{"formula": "Sr2Au4In3Bi", "sg": "P-4m2, #115", "xc": "r²SCAN", "number of electrons in occupied 5d states per Au atom": 9.7, "occupied Au 5d band center relative to the Fermi level [eV]": -4.75, "number of electrons in occupied 5s states per In atom": 1.5, "occupied In 5s band center relative to the Fermi level [eV]": -5.55, "number of electrons in occupied 5p states per In atom": 2.5, "occupied In 5p band center relative to the Fermi level [eV]": -2.76}
{"formula": "GaTiSnCl6", "sg": "C2, #5", "xc": "r2SCAN+U+rVV10", "magnitude of C_Q(Ti) [MHz]": 30.2, "max. NQR freq. (Ti) [MHz]": 6.47, "EFG V_zz (Sn) [×10²¹ V/m²]": 6.00, "asymmetry parameter of the electric field gradient at Sn": 0.96}